Computed values

Compound	System	Method	Remark	RA of the spin-up channel alone [fΩ m²]	RA of the spin-down channel alone [fΩ m²]
Co impurity at the fcc Cu Σ9 (221)[11̄0] symmetric tilt GB	replacing Cu, 5.21 solute atoms per nm²	r²SCAN + Landauer transport	this method missed its lab check on pure metals' clean boundaries; the solute hardly binds there; the solute's site lies off the boundary plane; what a magnetic solute adds depends strongly on the functional	0.524	1.19
CsCl-type RuAl Σ3 (111)[11̄0] symmetric tilt boundary with Co replacing Al	solute coverage 6.49 atoms/nm²	r²SCAN + Landauer transport	this method missed its lab check on pure metals' clean boundaries; what a magnetic solute adds depends strongly on the functional; may not be converged	5.06	4.09
Mn substituting for Al at the (211) twin boundary in θ-CuAl2	solute coverage 1.36 atoms/nm²	r²SCAN + Landauer transport	this method missed its lab check on pure metals' clean boundaries; may include another fault beside the boundary; what a magnetic solute adds depends strongly on the functional; may not be converged	2.10	1.99
Σ29 (520)[001] symmetric tilt grain boundary in fluorite CoSi2	-	LDA + Landauer transport	the same calculation in r2SCAN missed its lab check on pure metals' clean boundaries; its magnetic state is unsure	4.03	4.03
(032) twin in C54-type TiSi₂	axes labelled so that a < b < c	LDA + Landauer transport	the same calculation in r2SCAN missed its lab check on pure metals' clean boundaries; its magnetic state is unsure	3.57	3.57
Co guest atoms at the symmetric (101̄1)[12̄10] tilt boundary of hcp Ru	replacing Ru, 7.6 solute atoms per nm²	r²SCAN + Landauer transport	this method missed its lab check on pure metals' clean boundaries; the functionals differ widely on the added resistance; what a magnetic solute adds depends strongly on the functional; the functionals differ on the solute's moment; may not be converged	0.753	0.711
manganese at a coherent Σ3 (111)[11̄0] twin boundary in face-centered cubic rhodium	replacing Rh, 5.33 solute atoms per nm²	LDA + Landauer transport	the same calculation in r2SCAN missed its lab check on pure metals' clean boundaries; what a magnetic solute adds depends strongly on the functional; may not be converged	0.265	0.645
CsCl-type NiAl Σ3 (111)[11̄0] symmetric tilt boundary with Co replacing Al	solute coverage 7.04 atoms/nm²	LDA + Landauer transport	the same calculation in r2SCAN missed its lab check on pure metals' clean boundaries; the functionals differ widely on the added resistance; what a magnetic solute adds depends strongly on the functional; may not be converged	2.23	4.12
Σ19 (116)[1-10] symmetric tilt grain boundary in bcc V	-	LDA + Landauer transport	the same calculation in r2SCAN missed its lab check; its magnetic state is unsure; may not be converged	1.13	1.13
Mn-doped Σ5 (210)[001] symmetric tilt grain boundary in fcc Ir	replacing Ir, 1.21 solute atoms per nm²	r²SCAN + Landauer transport	this method missed its lab check on pure metals' clean boundaries; what a magnetic solute adds depends strongly on the functional; may not be converged	1.01	1.04